Relaxed structures from a DFT study of the aqueous equilibrium [Ru(C10H13N2O8)(H2O)] ⇌ [Ru(C10H12N2O8)(H2O)]⁻ + H⁺; ligand, in any protonation state: ethylenediaminetetraacetate

They can include metastable forms and fragments. Learned potentials proposed many of the starting structures.

A dissolved species (10 C, 15 H, 2 N, 9 O and 1 Ru atoms, doublet), relaxed in B3LYP-D4 in a continuum of water:
37
pbc="F F F"
Ru -0.781 -0.827 0.083
O -1.057 -0.253 2.027
C -0.903 0.989 2.342
O -1.043 1.431 3.486
C -0.589 1.932 1.189
N -0.057 1.219 -0.011
C -0.288 2.006 -1.25
C -1.701 2.415 -1.601
O -2.742 1.977 -1.14
O -1.679 3.346 -2.544
C 1.452 1.061 0.078
C 1.872 -0.148 0.888
N 1.19 -1.361 0.345
C 1.745 -1.785 -0.984
C 0.777 -1.601 -2.145
O -0.43 -1.203 -1.846
O 1.135 -1.839 -3.295
C 1.164 -2.5 1.305
C -0.083 -3.361 1.102
O -1.123 -2.748 0.6
O -0.105 -4.537 1.455
H -1.545 2.407 0.931
H 0.106 2.72 1.511
H 0.313 2.929 -1.208
H 0.079 1.421 -2.106
H 1.825 0.967 -0.949
H 1.886 1.977 0.505
H 1.594 -0.05 1.944
H 2.966 -0.264 0.835
H 2.671 -1.236 -1.203
H 2.006 -2.852 -0.947
H 2.077 -3.107 1.233
H 1.098 -2.094 2.325
O -2.88 -0.484 -0.229
H -3.376 -0.573 0.601
H -2.984 0.458 -0.511
H -2.591 3.569 -2.816

A dissolved species (10 C, 17 H, 2 N, 10 O and 1 Ru atoms, doublet), relaxed in B3LYP-D4 in a continuum of water:
40
pbc="F F F"
Ru -0.436 -0.898 -0.185
O 0.355 -1.631 1.546
C 1.643 -1.584 1.687
O 2.253 -2.123 2.611
C 2.386 -0.817 0.598
N 1.451 0.11 -0.101
C 2.03 0.633 -1.364
C 2.333 -0.33 -2.49
O 2.82 0.341 -3.524
O 2.196 -1.54 -2.502
C 1.187 1.3 0.79
C -0.138 1.921 0.431
N -1.248 0.908 0.575
C -2.337 1.267 -0.376
C -1.952 0.877 -1.798
O -1.068 -0.081 -1.906
O -2.479 1.41 -2.771
C -1.704 0.962 1.997
C -2.9 0.138 2.502
O -3.417 -0.803 1.821
O -3.3 0.476 3.635
H 2.773 -1.553 -0.119
H 3.236 -0.261 1.019
H 2.979 1.144 -1.13
H 1.355 1.394 -1.776
H 2.004 2.029 0.685
H 1.186 0.951 1.829
H -0.344 2.791 1.07
H -0.131 2.278 -0.606
H -2.572 2.34 -0.319
H -3.242 0.702 -0.117
H -0.85 0.685 2.629
H -1.949 2.01 2.224
O -2.192 -1.917 0.007
O 0.272 -2.685 -1.126
H 3.034 -0.273 -4.253
H -2.762 -1.488 0.778
H -2.099 -2.872 0.155
H 1.081 -2.452 -1.644
H 0.544 -3.362 -0.483

A dissolved species (10 C, 13 H, 2 N, 8 O and 1 Ru atoms, doublet), relaxed in B3LYP-D4 in a continuum of water:
34
pbc="F F F"
Ru -0.802 0.327 -0.656
O -1.584 -0.482 -2.365
C -1.084 -1.648 -2.671
O -1.47 -2.317 -3.627
C -0.006 -2.186 -1.72
N 0.666 -1.045 -1.042
C 1.679 -0.412 -1.952
C 1.559 1.101 -2.02
O 0.456 1.605 -1.537
O 2.435 1.782 -2.543
C 1.258 -1.363 0.305
C 1.359 -0.091 1.144
N -0.005 0.532 1.273
C -0.859 -0.199 2.27
C -1.958 -1.032 1.627
O -2.077 -0.921 0.349
O -2.679 -1.745 2.331
C -0.004 1.991 1.556
C -1.293 2.588 1.025
O -1.927 2.061 0.103
O -1.652 3.71 1.587
H -0.516 -2.796 -0.962
H 0.712 -2.819 -2.259
H 1.527 -0.781 -2.976
H 2.695 -0.698 -1.648
H 0.608 -2.103 0.788
H 2.253 -1.814 0.182
H 2.024 0.646 0.677
H 1.762 -0.326 2.139
H -0.228 -0.848 2.893
H -1.341 0.524 2.941
H 0.122 2.207 2.627
H 0.819 2.472 1.006
H -2.45 4.08 1.156

A dissolved species (10 C, 15 H, 2 N, 9 O and 1 Ru atoms, doublet), relaxed in B3LYP-D4 in a continuum of water:
37
pbc="F F F"
Ru -0.615 -0.811 0.529
O -1.777 -1.241 2.123
C -2.007 -0.222 2.909
O -2.684 -0.304 3.931
C -1.442 1.12 2.443
N -0.246 0.923 1.578
C 0.991 0.718 2.404
C 1.702 -0.601 2.133
O 1.095 -1.444 1.343
O 2.782 -0.844 2.665
C -0.077 1.995 0.552
C 0.834 1.487 -0.546
N 0.358 0.176 -1.146
C 1.575 -0.436 -1.741
C 1.435 -1.724 -2.521
O 0.517 -2.525 -2.48
O 2.506 -1.91 -3.278
C -0.686 0.416 -2.188
C -2.095 0.469 -1.614
O -2.249 -0.067 -0.451
O -3.016 0.959 -2.274
H -1.216 1.77 3.299
H -2.231 1.598 1.844
H 0.722 0.723 3.469
H 1.696 1.545 2.246
H -1.07 2.257 0.17
H 0.36 2.898 1.006
H 0.926 2.237 -1.345
H 1.839 1.309 -0.144
H 2.287 -0.649 -0.929
H 2.055 0.297 -2.408
H -0.689 -0.424 -2.895
H -0.464 1.333 -2.753
O -1.039 -2.714 -0.372
H -1.981 -2.793 -0.597
H -0.55 -2.744 -1.232
H 2.453 -2.776 -3.73

A dissolved species with 12 outer waters (10 C, 39 H, 2 N, 21 O and 1 Ru atoms, doublet), relaxed in B3LYP-D4 in a continuum of water:
73
pbc="F F F"
Ru 0.383 -0.695 0.202
O 0.424 0.019 2.118
C 0.784 1.233 2.309
O 0.807 1.771 3.431
C 1.147 2.038 1.076
N 1.462 1.164 -0.091
C 1.259 1.885 -1.378
C -0.16 2.252 -1.758
O -1.1 2.371 -0.983
O -0.272 2.451 -3.053
C 2.923 0.746 -0.081
C 3.179 -0.493 0.755
N 2.242 -1.577 0.33
C 2.584 -2.15 -1.015
C 1.528 -1.902 -2.08
O 0.476 -1.217 -1.722
O 1.685 -2.345 -3.216
C 2.096 -2.653 1.351
C 0.705 -3.282 1.295
O -0.247 -2.502 0.846
O 0.5 -4.419 1.704
H 0.262 2.642 0.837
H 1.982 2.72 1.288
H 1.85 2.819 -1.371
H 1.654 1.258 -2.182
H 3.206 0.55 -1.121
H 3.538 1.582 0.279
H 3.014 -0.31 1.823
H 4.224 -0.814 0.623
H 3.536 -1.737 -1.375
H 2.719 -3.237 -0.93
H 2.876 -3.419 1.243
H 2.19 -2.2 2.348
O -1.634 -0.012 0.049
H -2.182 -0.184 0.861
H -1.66 0.946 -0.146
H -1.261 2.398 -3.347
O -1.901 -0.69 -3.216
H -1.1 -0.769 -2.657
H -2.553 -1.317 -2.811
O -2.426 2.782 5.592
H -1.888 3.305 4.947
H -3.285 2.659 5.16
O 1.271 1.007 -5.039
H 0.773 0.16 -5.14
H 0.766 1.512 -4.375
O -3.635 -2.464 -2.07
H -4.545 -2.134 -2.036
H -3.396 -2.655 -1.125
O -0.753 4.048 3.798
H -0.099 3.329 3.647
H -0.24 4.782 4.169
O 3.69 0.358 -3.865
H 4.158 1.199 -3.758
H 2.825 0.607 -4.275
O -0.7 0.588 5.437
H -1.377 1.296 5.548
H -0.106 0.945 4.736
O -2.613 1.846 -3.824
H -2.461 0.894 -3.572
H -3.342 2.154 -3.264
O -3.166 -0.733 2.108
H -2.688 -1.013 2.937
H -3.913 -0.186 2.392
O -0.057 -1.424 -5.193
H 0.546 -1.835 -4.532
H -0.857 -1.22 -4.661
O -1.77 -1.576 4.229
H -1.394 -0.794 4.716
H -2.299 -2.057 4.883
O -2.96 -3.035 0.52
H -1.981 -2.993 0.6
H -3.247 -2.275 1.071

A dissolved species with 12 outer waters (10 C, 38 H, 2 N, 21 O and 1 Ru atoms, charge -1, doublet), relaxed in B3LYP-D4 in a continuum of water:
72
pbc="F F F"
Ru 0.192 -0.013 -0.496
O 0.807 -1.78 -1.302
C 2.044 -1.871 -1.671
O 2.515 -2.846 -2.264
C 2.916 -0.708 -1.248
N 2.15 0.569 -1.156
C 2.006 1.191 -2.511
C 0.65 0.976 -3.152
O -0.284 0.513 -2.395
O 0.46 1.309 -4.328
C 2.897 1.51 -0.256
C 2.605 1.263 1.208
N 1.172 1.429 1.467
C 0.675 2.791 1.337
C -0.589 2.838 0.503
O -0.877 1.802 -0.18
O -1.279 3.881 0.489
C 0.701 0.771 2.674
C 0.576 -0.723 2.468
O 0.584 -1.146 1.268
O 0.456 -1.474 3.463
H 3.289 -0.967 -0.246
H 3.782 -0.594 -1.916
H 2.112 2.28 -2.415
H 2.799 0.845 -3.188
H 3.976 1.419 -0.457
H 2.601 2.528 -0.529
H 2.897 0.246 1.503
H 3.208 1.962 1.816
H 0.479 3.257 2.315
H 1.408 3.434 0.83
H -0.306 1.14 2.923
H 1.348 0.97 3.546
O -1.767 -0.755 -0.107
H -2.272 -0.185 0.54
H -1.814 -1.687 0.263
O 1.615 -5.261 -1.09
H 1.968 -4.554 -1.669
H 1.623 -4.821 -0.205
O -1.751 3.17 -4.012
H -1.048 2.529 -4.237
H -2.286 2.712 -3.32
O -3.075 1.965 -1.903
H -3.206 1.042 -2.208
H -2.279 1.905 -1.323
O -2.092 -3.253 0.698
H -1.652 -3.674 -0.081
H -1.577 -3.533 1.49
O -0.849 -4.002 -1.626
H -0.131 -4.654 -1.472
H -0.351 -3.155 -1.623
O -0.746 5.017 -2.14
H -1.069 4.374 -2.812
H -1.016 4.639 -1.281
O -3.95 3.029 0.533
H -3.069 3.466 0.561
H -3.959 2.655 -0.373
O 0.489 -0.54 6.052
H 0.505 -0.848 5.115
H 1.411 -0.602 6.344
O -0.588 -3.913 2.943
H -0.235 -3.03 3.228
H -0.952 -4.332 3.737
O -3.11 0.678 1.712
H -3.887 0.192 2.027
H -3.467 1.522 1.335
O 1.649 -3.804 1.254
H 0.983 -4.136 1.888
H 1.341 -2.888 1.088
O -2.807 -0.755 -2.684
H -1.953 -0.41 -3.008
H -2.598 -0.902 -1.735

A dissolved species with 12 outer waters (10 C, 38 H, 2 N, 21 O and 1 Ru atoms, charge -1, doublet), relaxed in B3LYP-D4 in a continuum of water:
72
pbc="F F F"
Ru -0.072 -0.641 0.285
O 0.978 -2.248 -0.424
C 2.227 -2.071 -0.702
O 2.989 -2.971 -1.073
C 2.727 -0.659 -0.488
N 1.614 0.325 -0.621
C 1.302 0.536 -2.075
C -0.101 0.126 -2.468
O -0.849 -0.392 -1.567
O -0.491 0.298 -3.638
C 2.027 1.626 -0.008
C 2.011 1.579 1.505
N 0.661 1.282 1.987
C -0.281 2.38 1.846
C -1.597 1.922 1.247
O -1.607 0.79 0.66
O -2.591 2.673 1.327
C 0.617 0.644 3.292
C 0.885 -0.845 3.195
O 0.738 -1.398 2.063
O 1.207 -1.489 4.222
H 3.118 -0.623 0.538
H 3.549 -0.417 -1.176
H 1.431 1.594 -2.336
H 2.004 -0.031 -2.703
H 3.031 1.89 -0.376
H 1.328 2.388 -0.371
H 2.697 0.811 1.886
H 2.374 2.548 1.895
H -0.477 2.887 2.805
H 0.115 3.145 1.164
H -0.394 0.747 3.716
H 1.319 1.101 4.01
O -1.696 -1.856 0.931
H -2.387 -1.971 0.259
H -1.465 -2.777 1.279
O -0.082 -4.82 -0.637
H 0.762 -5.323 -0.683
H 0.229 -3.888 -0.65
O -3.318 0.447 -3.468
H -2.352 0.323 -3.588
H -3.486 0.187 -2.531
O -3.478 3.135 -2.731
H -3.438 2.214 -3.082
H -3.992 3.045 -1.898
O -0.901 3.395 -1.641
H -0.283 3.63 -2.365
H -1.787 3.33 -2.062
O -4.741 2.622 -0.292
H -5.474 3.092 0.132
H -3.983 2.647 0.351
O -3.887 -0.019 -0.77
H -4.443 0.774 -0.634
H -3.066 0.211 -0.278
O 1.698 -0.294 6.648
H 1.534 -0.694 5.76
H 2.656 -0.153 6.679
O 0.936 4.084 -3.663
H 1.823 4.167 -3.281
H 0.997 3.316 -4.284
O 2.568 -5.689 -0.85
H 2.747 -4.72 -0.907
H 2.969 -5.968 -0.013
O -1.147 -4.26 1.822
H -0.715 -4.624 1.011
H -0.448 -4.238 2.519
O 0.727 -4.171 3.867
H 0.962 -3.217 3.992
H 1.557 -4.6 3.609
O 0.987 1.882 -5.302
H 0.447 1.263 -4.751
H 0.478 2.009 -6.116
